Simulation summary

the gas-phase reaction SeH(iPr) → SeH2 + propene was studied in r2SCAN-D4//PBE0-D3(BJ) (remark: not checked against measurements), where its one-step enthalpy of the transition state relative to the reactants at 298 K equals 208.5 kJ/mol.